DFT results

DFT-r2SCAN run on rhombohedral Al4C3 in R-3m finished: electron-phonon contribution to the band gap temperature coefficient at 300 K (fixed lattice) = -0.37 meV/K, electron-phonon zero-point renormalization of the band gap (fixed lattice) = -247 meV, electron-phonon renormalization of the band gap at 300 K (fixed lattice) = -303 meV
r2SCAN and r2SCAN+rVV10 run on Cd5Te4Se in P3m1 finished: ε(0) = 10.2